HoRh4B4 (P42/nmc): theory against experiment

Longitudinal speed of sound
- calculated, r²SCAN: 6.22 km/s
- expt.: 5.4 km/s (polycrystal, ultrasonic pulse echo)